First-principles data

[B3LYP] GaAlN2 (P3m1), +1.5% biaxial strain in the (0001) plane: calculated E_gap = 4.41 eV
[SCAN] β-HNaO₄S, +3.6% shear deformation between [100] and [010]: CBM effective mass = 0.54 m_0
[WC] body-centered cubic Li: DOS within ~0.2 eV of EF = 0.477 states/eV per atom, mean magnitude of the group velocity on the Fermi surface = 8.416 10⁵ m/s
[PBE0@PBE] P₄Zn (P4₁2₁2), +2.4% uniaxial deformation along [100], cell otherwise fixed: calculated E_gap = 2.05 eV